First-principles data

cesium strontium bromide in Cm was studied in PBEsol, where its Br-site bond length averaged over the 2 nearest neighbours equals 2.962 Å.